Task: estimate the optB88-vdW//rev-vdW-DF2 result for the reaction Cu(CH3N(CH3)CH2C(CH3)O)* → Cu* + CH3N(CH3)CH2C(CH3)O* on Al-terminated θ-CuAl2(001) (remark: the same calculation in rev-vdW-DF2 missed its lab check; the saddle has no imaginary mode on a rigid slab).
Answer: activation energy from the adsorbed reactant 0.32 eV

Task: estimate the RPBE//rev-vdW-DF2 result for surface dissociation of adsorbed Si$_2$ to 2 adsorbed Si atoms on the aluminum-terminated (110) facet of Al$_3$Ta.
Answer: activation energy from the adsorbed reactant 0.74 eV

Q: What does r2SCAN+rVV10//rev-vdW-DF2 give for CH$_2$CH(a) → CH$_2$(a) + CH(a) on the iridium (111) surface (remark: the same calculation in rev-vdW-DF2 missed its lab check)?
A: The activation energy from the adsorbed reactant is 1.15 eV.

Task: estimate the optB88-vdW//rev-vdW-DF2 result for the formation of MoO(NH)(OH)* from MoO$_2$(NH$_2$)* on the Mo/N-terminated (001) surface of β-Mo$_2$N (remark: the same calculation in rev-vdW-DF2 missed its lab check).
Answer: activation energy from the adsorbed reactant 1.58 eV

Task: estimate the RPBE//rev-vdW-DF2 result for the dissociation of adsorbed C$_2$H$_5$ into adsorbed C$_2$H$_4$ and H on Ru(0001).
Answer: activation energy from the adsorbed reactant 0.41 eV

Task: estimate the r2SCAN+rVV10//rev-vdW-DF2 result for CH$_2$NCH$_2$(a) → CH$_2$N(a) + CH$_2$(a) at the Si-terminated NiSi$_2$(111) surface (remark: the same calculation in rev-vdW-DF2 missed its lab check).
Answer: activation energy from the adsorbed reactant 1.61 eV

Task: estimate the r2SCAN+rVV10//rev-vdW-DF2 result for the reaction MoH2Cp2* → MoH2(cyclo[CCHCHCHCH])(Cp)* + H* on Mo(110) precovered with 11.4 H per nm² (lateral cell area: 1.75 nm²) (remark: the same calculation in rev-vdW-DF2 missed its lab check on clean surfaces' barriers; an adsorbed state may be short-lived; the barrier may be far too high, as the path may not begin at the reactant's lowest pose).
Answer: activation energy from the adsorbed reactant 1.01 eV

Q: What does r2SCAN+rVV10//rev-vdW-DF2 give for the dissociation of adsorbed CF$_2$O into adsorbed CF$_2$ and O on Rh(211) (remark: the same calculation in rev-vdW-DF2 missed its lab check; the slab's lower magnetic state isn't used)?
A: The activation energy from the adsorbed reactant is 0.98 eV and the apparent activation barrier, referenced to the gas-phase reactant is -0.18 eV.

Q: What does optB88-vdW//rev-vdW-DF2 give for CH$_2$C(C)CH(a) → CH$_2$CC(a) + CH(a) at the Al-terminated RuAl(100) surface (remark: the same calculation in rev-vdW-DF2 missed its lab check)?
A: The activation energy from the adsorbed reactant is 1.32 eV.

Q: What does rev-vdW-DF2 give for the TiSi$_2$(131) surface step Si$_3$H$_8$(ad) → SiH$_3$SiHSiH$_3$(ad) + H(ad) (Strukturbericht C54, Si/Ti-terminated, cell edges a < b < c) (remark: this method missed its lab check; it probably has a faster way to split)?
A: The activation energy from the adsorbed reactant is 0.12 eV and the apparent activation barrier, referenced to the gas-phase reactant is -2.11 eV.

Task: estimate the r2SCAN+rVV10//rev-vdW-DF2 result for the decomposition of Ni(CH$_2$CHCH$_2$)* to Ni(CH$_2$CHCH)* + H* over Al/Ni-terminated NiAl(110) in the presence of coadsorbed Al(CH$_3$) (6.4 nm⁻²) (lateral cell area: 0.94 nm²) (remark: the same calculation in rev-vdW-DF2 missed its lab check on clean surfaces' barriers; the layer rearranges into a higher form than its reference, and a lower one may exist).
Answer: activation energy from the adsorbed reactant 1.18 eV and ΔE$_a$,app (covered − clean), with gas-phase reference states 0.16 eV

Q: What does rev-vdW-DF2 give for scission of surface-bound Ti(HF)NF$_2$ into surface-bound TiNF$_2$ and HF on the N/Ti termination of TiN(100) (remark: this method missed its lab check; a bond is so stretched that an adsorbate may be little more than its pieces; freeing the products takes more than this barrier; a reactant or product has no intact minimum)?
A: The activation energy from the adsorbed reactant is 0.18 eV.

Q: What does rev-vdW-DF2 give for the surface reaction SiF$_2$I$_2$_ads → SiF$_2$I_ads + I_ads on NiSi(111), Ni/Si termination (remark: this method missed its lab check)?
A: The activation energy from the adsorbed reactant is 0.19 eV and the apparent activation barrier, referenced to the gas-phase reactant is -0.38 eV.

Task: estimate the RPBE//rev-vdW-DF2 result for SiHN(C(CH$_3$)(NCH$_3$))(CH$_3$)* → SiN(C(CH$_3$)(NCH$_3$))(CH$_3$)* + H* on the Si-terminated CoSi$_2$(111) surface.
Answer: activation energy from the adsorbed reactant 1.04 eV

Q: What does optB88-vdW//rev-vdW-DF2 give for Al/Ir-terminated IrAl(110): Al(Me-amd)(CH$_3$)$_2$* -> Al(CH$_3$)$_2$* + Me-amd* (Me-amd: N,N'-dimethylacetamidinate) (remark: the same calculation in rev-vdW-DF2 missed its lab check)?
A: The activation energy from the adsorbed reactant is 0.17 eV and the apparent activation barrier, referenced to the gas-phase reactant is -1.83 eV.

Q: What does optB88-vdW//rev-vdW-DF2 give for the reaction OH* → H* + O* on Co/Si-terminated CoSi(100) precovered with 15.4 Si per nm² (1.17 nm² cell) (remark: the same calculation in rev-vdW-DF2 missed its lab check on clean surfaces' barriers; the surface itself rearranges; the barrier may be too high, as the path starts above the reactants' lowest state)?
A: The activation energy from the adsorbed reactant is 1.22 eV.

Task: estimate the r2SCAN+rVV10//rev-vdW-DF2 result for the reaction CpH* → (Cp)* + H* on Ru/Si-terminated CsCl-type RuSi(110) (remark: the same calculation in rev-vdW-DF2 missed its lab check).
Answer: activation energy from the adsorbed reactant 1.10 eV and apparent activation barrier, referenced to the gas-phase reactant -0.42 eV

Q: What does rev-vdW-DF2 give for the reaction MoH2(Cp)* → MoH(Cp)* + H* on Si-terminated hexagonal MoSi2(10-11) (remark: this method missed its lab check)?
A: The activation energy from the adsorbed reactant is 0.24 eV.

Q: What does r2SCAN+rVV10//rev-vdW-DF2 give for the decomposition of surface-bound CH$_3$NH$_2$ to surface-bound CH$_3$ and NH$_2$ on silicon-terminated tetragonal WSi$_2$(112) (remark: the same calculation in rev-vdW-DF2 missed its lab check)?
A: The activation energy from the adsorbed reactant is 1.74 eV and the apparent activation barrier, referenced to the gas-phase reactant is 0.29 eV.

Q: What does optB88-vdW//rev-vdW-DF2 give for CH$_2$NH$_2$_ad → CHNH$_2$_ad + H_ad on IrSi (011) (Si-terminated, axes b < a < c) (remark: the same calculation in rev-vdW-DF2 missed its lab check)?
A: The activation energy from the adsorbed reactant is 0.74 eV.

Task: estimate the optB88-vdW//rev-vdW-DF2 result for the reaction PH3* → PH2* + H* on Si-terminated MnP-type RhSi(011) (axes b < a < c) (remark: the same calculation in rev-vdW-DF2 missed its lab check; the barrier may be too low, as DFT didn't follow the whole path).
Answer: activation energy from the adsorbed reactant 0.46 eV and apparent activation barrier, referenced to the gas-phase reactant -0.62 eV

Q: What does RPBE//rev-vdW-DF2 give for the dissociation of adsorbed BH$_2$Cl into adsorbed BH$_2$ and Cl on Ni(111)?
A: The activation energy from the adsorbed reactant is 0.31 eV and the apparent activation barrier, referenced to the gas-phase reactant is -0.74 eV.

Task: estimate the optB88-vdW//rev-vdW-DF2 result for the dissociation of adsorbed CH$_3$Cl to adsorbed CH$_3$ and Cl on Sc/Si-terminated ScSi(010) (unit cell with c < a < b) (remark: the same calculation in rev-vdW-DF2 missed its lab check; the program warned about an electronic state).
Answer: activation energy from the adsorbed reactant 0.08 eV

Q: What does r2SCAN+rVV10//rev-vdW-DF2 give for the reaction chain-C6* → CCCC* + C2* on Al/Co-terminated CoAl(110) (chain-C6: a chain of bare carbon atoms) (remark: the same calculation in rev-vdW-DF2 missed its lab check; the barrier may be too low, as DFT didn't follow the whole path; the slab's lower magnetic state isn't used)?
A: The activation energy from the adsorbed reactant is 1.18 eV.

Q: What does r2SCAN+rVV10//rev-vdW-DF2 give for Ta(NH$_3$)Cl$_3$* → Ta(NH$_3$)Cl$_2$* + Cl* on the N-terminated ε-TaN(10$\bar{1}$1) surface (remark: the same calculation in rev-vdW-DF2 missed its lab check)?
A: The activation energy from the adsorbed reactant is 0.24 eV.

Task: estimate the rev-vdW-DF2 result for CH$_3$C(CH$_2$)CH$_2$(a) → CH$_3$C(CH)CH$_2$(a) + H(a) on the Si-terminated (110) face of Mo$_3$Si (remark: this method missed its lab check).
Answer: activation energy from the adsorbed reactant 0.88 eV

Q: What does r2SCAN+rVV10//rev-vdW-DF2 give for the reaction CNC(CH3)NC* → CNC(CH2)NC* + H* on Co(0001) (remark: the same calculation in rev-vdW-DF2 missed its lab check)?
A: The activation energy from the adsorbed reactant is 1.53 eV.

Task: estimate the RPBE//rev-vdW-DF2 result for SiBr$_3$CH$_3$(a) → SiBr$_3$(a) + CH$_3$(a) at the Si-terminated NbSi$_2$(10$\bar{1}$2) surface (remark: only an estimate, as no saddle converged; further bonds break past the saddle; the reactant is unbound in this method, so this means little).
Answer: activation energy from the adsorbed reactant 1.82 eV